DFT results

formula, symmetry, method, result
Rh2Se3, Pbcn, r2SCAN+rVV10, "ħω_p,a 0.60 eV; ħω_p,b 0.53 eV; intraband plasma frequency for c-axis polarisation 0.73 eV; largest plasma energy ħω_p along any direction 0.73 eV"
MgSn2As2, R-3m, r2SCAN+rVV10, "ħω_p,a 3.88 eV; ħω_p,b 3.88 eV; intraband plasma frequency for c-axis polarisation 3.34 eV; largest plasma energy ħω_p along any direction 3.88 eV"
BaPd2Cd, Pmmn, r2SCAN+rVV10, "ħω_p,a 5.31 eV; ħω_p,b 3.80 eV; intraband plasma frequency for c-axis polarisation 2.33 eV; largest plasma energy ħω_p along any direction 5.31 eV"
CoTaTe5, Cmcm, r2SCAN+rVV10, "ħω_p,a 4.01 eV; ħω_p,b 2.09 eV; intraband plasma frequency for c-axis polarisation 1.98 eV; largest plasma energy ħω_p along any direction 4.01 eV"
LiLu2Te3, C2/m, r2SCAN+rVV10, "ħω_p,a 3.62 eV; ħω_p,b 3.65 eV; intraband plasma frequency for c-axis polarisation 3.21 eV; largest plasma energy ħω_p along any direction 3.65 eV"
Nb4AlC2, P6_3/mmc, DFT (r2SCAN), "ħω_p,a 4.26 eV; ħω_p,b 4.26 eV; intraband plasma frequency for c-axis polarisation 1.25 eV"
CaSn2As2, R-3m, r2SCAN+rVV10, "ħω_p,a 1.03 eV; ħω_p,b 1.03 eV; intraband plasma frequency for c-axis polarisation 0.80 eV; largest plasma energy ħω_p along any direction 1.03 eV"
La5P4Te, Immm, r2SCAN+rVV10, "ħω_p,a 2.84 eV; ħω_p,b 3.11 eV; intraband plasma frequency for c-axis polarisation 2.32 eV; largest plasma energy ħω_p along any direction 3.11 eV"
Li3AgGe, R3m, r2SCAN+rVV10, "ħω_p,a 5.88 eV; ħω_p,b 5.88 eV; intraband plasma frequency for c-axis polarisation 3.90 eV; largest plasma energy ħω_p along any direction 5.88 eV"
Cs2HgSbBr6, Fm-3m, r2SCAN+rVV10, "ħω_p,a 2.60 eV; ħω_p,b 2.60 eV; intraband plasma frequency for c-axis polarisation 2.60 eV; largest plasma energy ħω_p along any direction 2.60 eV"
Zr2RhCu, P21/m, r2SCAN+rVV10, "ħω_p,a 3.13 eV; ħω_p,b 2.83 eV; intraband plasma frequency for c-axis polarisation 2.99 eV; largest plasma energy ħω_p along any direction 3.14 eV"
La4P3S, Cmmm, r2SCAN+rVV10, "ħω_p,a 3.42 eV; ħω_p,b 3.40 eV; intraband plasma frequency for c-axis polarisation 3.47 eV; largest plasma energy ħω_p along any direction 3.47 eV"
InGeTe2, R-3m, r2SCAN+rVV10, "ħω_p,a 5.00 eV; ħω_p,b 5.00 eV; intraband plasma frequency for c-axis polarisation 5.27 eV; largest plasma energy ħω_p along any direction 5.27 eV"
K3BaNb4O12, Im-3m, r2SCAN+rVV10, "ħω_p,a 2.89 eV; ħω_p,b 2.89 eV; intraband plasma frequency for c-axis polarisation 2.89 eV; largest plasma energy ħω_p along any direction 2.89 eV"
Tl2Sb3Te6, R-3m, r2SCAN+rVV10, "ħω_p,a 2.43 eV; ħω_p,b 2.43 eV; intraband plasma frequency for c-axis polarisation 2.02 eV; largest plasma energy ħω_p along any direction 2.43 eV"
In3Te2, R-3m, r2SCAN+rVV10, "ħω_p,a 4.90 eV; ħω_p,b 4.90 eV; intraband plasma frequency for c-axis polarisation 3.53 eV; largest plasma energy ħω_p along any direction 4.90 eV"
Bi3Se4, R-3m, r2SCAN+rVV10, "ħω_p,a 3.57 eV; ħω_p,b 3.57 eV; intraband plasma frequency for c-axis polarisation 1.83 eV; largest plasma energy ħω_p along any direction 3.57 eV"
Mg4Hg3Ga, P4/mmm, r2SCAN+rVV10, "ħω_p,a 9.29 eV; ħω_p,b 9.29 eV; intraband plasma frequency for c-axis polarisation 8.94 eV; largest plasma energy ħω_p along any direction 9.29 eV"
TiP-type HfAs, -, r2SCAN+rVV10, "ħω_p,a 3.36 eV; ħω_p,b 3.36 eV; intraband plasma frequency for c-axis polarisation 2.36 eV; largest plasma energy ħω_p along any direction 3.36 eV"
Rb2HgAsBr6, Fm-3m, r2SCAN+rVV10, "ħω_p,a 2.80 eV; ħω_p,b 2.80 eV; intraband plasma frequency for c-axis polarisation 2.80 eV; largest plasma energy ħω_p along any direction 2.80 eV"
Cs5Bi2Sb2, C2/m, r2SCAN+rVV10, "ħω_p,a 1.14 eV; ħω_p,b 1.07 eV; intraband plasma frequency for c-axis polarisation 1.23 eV; largest plasma energy ħω_p along any direction 1.24 eV"
Sr3Pd2, I4/mmm, r2SCAN+rVV10, "ħω_p,a 3.12 eV; ħω_p,b 3.12 eV; intraband plasma frequency for c-axis polarisation 3.63 eV; largest plasma energy ħω_p along any direction 3.63 eV"
Ca5Al2Bi6, Pbam, r2SCAN+rVV10, "ħω_p,a 2.16 eV; ħω_p,b 0.92 eV; intraband plasma frequency for c-axis polarisation 1.86 eV; largest plasma energy ħω_p along any direction 2.16 eV"
BaSi, Cmcm, r2SCAN+rVV10, "ħω_p,a 1.32 eV; ħω_p,b 1.15 eV; intraband plasma frequency for c-axis polarisation 2.53 eV; largest plasma energy ħω_p along any direction 2.53 eV"
Ag2Au3, P4/m, r2SCAN+rVV10, "ħω_p,a 7.82 eV; ħω_p,b 7.82 eV; intraband plasma frequency for c-axis polarisation 7.72 eV; largest plasma energy ħω_p along any direction 7.82 eV"
In5Bi2Te, I4/mcm, r2SCAN+rVV10, "ħω_p,a 4.14 eV; ħω_p,b 4.14 eV; intraband plasma frequency for c-axis polarisation 2.63 eV; largest plasma energy ħω_p along any direction 4.14 eV"
MgPdZn2, Fm-3m, r2SCAN+rVV10, "ħω_p,a 8.59 eV; ħω_p,b 8.59 eV; intraband plasma frequency for c-axis polarisation 8.59 eV; largest plasma energy ħω_p along any direction 8.59 eV"